First-principles data

[GGA-PBE] NbSeS (space group P-3m1, No. 164), (0001) face: specific surface energy = 0.01 J m⁻²
[GGA-PBE] AlOs (space group Pm-3m, No. 221), (100) face: specific surface energy = 2.68 J m⁻²
[r2SCAN meta-GGA] Au2Pb (space group Fd-3m), (100) surface: specific surface energy = 0.74 J m⁻²
[r2SCAN meta-GGA] AcTlSi (space group Imma), (105) surface: specific surface energy = 0.55 J m⁻²
[GGA-PBE] CsCl-type RuSi, (210) face: specific surface energy = 1.90 J m⁻²
[r2SCAN meta-GGA] BePtSi (space group Pnma, No. 62), (201) face: specific surface energy = 1.44 J m⁻²
[r2SCAN meta-GGA] PdPt2Si (space group I4/mcm, No. 140), (211) face: specific surface energy = 1.60 J m⁻²
[r2SCAN meta-GGA] AlYGe (space group Cmcm, No. 63), (001) face: specific surface energy = 1.16 J m⁻²
[r2SCAN meta-GGA] BaRh (space group Pnma), (100) surface: specific surface energy = 0.66 J m⁻²
[r2SCAN+rVV10] hexagonal antiperovskite Ba3SbN (space group P63/mmc), (10-11) surface (remark: may be polar): specific surface energy = 0.65 J m⁻²
[r2SCAN+rVV10] Li3P (space group Fm-3m, No. 225), (111) face, same facet, different termination (remark: may be polar): specific surface energy = 1.14 J m⁻²
[r2SCAN+rVV10] K2La6Te7 (space group Fm-3m), (100) surface: specific surface energy = 0.49 J m⁻²